{"formula": "In-Ga-Zn oxide (amorphous, 1:1:4 metal atomic ratio)", "case": "Ga atom (bonded to 4 O; 3.99 Å from the defect) at an O vacancy holding one H (charge -1; as H on metal; the missing O was bonded to 1 Ga and 2 Zn; nearest metals Ga at 1.9 Å, Zn at 2.0 Å, Zn at 2.5 Å, Zn at 3.5 Å and Zn at 3.6 Å)", "xc": "r2SCAN", "remark": "not checked against measurements; a learned potential made the glass; metals trap two of the electrons, and in HSE06 such forms are almost never as stable as charge +1; includes a lasting rearrangement of the glass; without the cell's charged background, about 0.2 eV higher per unit of positive charge; with the core hole its sign may differ", "initial-state Ga 1s core-level shift (CLS) from the mean Ga binding energy in the defect-free film [eV]": -0.22, "initial-state chemical shift of the Ga 1s XPS binding energy from the same atom's defect-free value [eV]": 0.12}
{"formula": "amorphous InGaZnO4 (cooled at 270 K/ps)", "case": "Ga atom (bonded to 4 O; 3.93 Å from the defect) at interstitial H (charge -1; as a hydroxyl; nearest metals Ga at 2.5 Å, Ga at 2.6 Å, Zn at 2.6 Å, Ga at 2.8 Å and Zn at 2.9 Å)", "xc": "r2SCAN", "remark": "not checked against measurements; a learned potential made the glass; it may ionize in a larger cell; metals trap two of the electrons, and in HSE06 such forms are almost never as stable as charge +1; without the cell's charged background, about 0.2 eV higher per unit of positive charge; with the core hole its sign may differ", "initial-state Ga 1s core-level shift (CLS) from the mean Ga binding energy in the defect-free film [eV]": 0.37, "initial-state chemical shift of the Ga 1s XPS binding energy from the same atom's defect-free value [eV]": 0.09}
{"formula": "am-Ga₂O₃", "case": "Ga atom (bonded to 4 O; 3.50 Å from the defect) at an O vacancy (charge +2; the missing O was bonded to 3 Ga; nearest metals Ga at 2.3 Å, Ga at 2.4 Å, Ga at 2.7 Å, Ga at 3.0 Å and Ga at 3.3 Å)", "xc": "r2SCAN", "remark": "not checked against measurements; a learned potential made the glass; without the cell's charged background, about 0.2 eV higher per unit of positive charge; with the core hole its sign may differ", "initial-state Ga 1s core-level shift (CLS) from the mean Ga binding energy in the defect-free film [eV]": 0.37, "initial-state chemical shift of the Ga 1s XPS binding energy from the same atom's defect-free value [eV]": 0.01}
{"formula": "amorphous In-Ga-Zn oxide (In:Ga:Zn = 1:3:6)", "case": "Ga atom (with a share of the trapped electrons; neighbours O at 1.90, 1.92 and 1.92 Å; nearest metal Zn at 2.45 Å; 1.6 Å from the defect) at an O vacancy (charge 0; the missing O was bonded to 1 Ga and 2 Zn; nearest metals Zn at 1.6 Å, Ga at 1.6 Å, Zn at 2.2 Å, Zn at 2.6 Å and Ga at 3.3 Å)", "xc": "r2SCAN", "remark": "not checked against measurements; a learned potential made the glass; with the core hole its sign may differ", "initial-state Ga 1s core-level shift (CLS) from the mean Ga binding energy in the defect-free film [eV]": 0.07, "initial-state chemical shift of the Ga 1s XPS binding energy from the same atom's defect-free value [eV]": 0.12}